{"compound": "ordered Mg₀.₅Hg₀.₅Se", "space_group": "R3m", "method": "r2SCAN+rVV10", "nearest neighbours (Mg–Se) [Å]": 2.57, "nearest neighbours (Hg–Se) [Å]": 2.65}
{"compound": "CaBiTiP₃O₁₂", "space_group": "R3c", "method": "DFT-r2SCAN", "nearest neighbours (P–O) [Å]": 1.51, "nearest neighbours (Ti–O) [Å]": 1.93, "nearest neighbours (Bi–O) [Å]": 2.26, "nearest neighbours (Ca–O) [Å]": 2.37}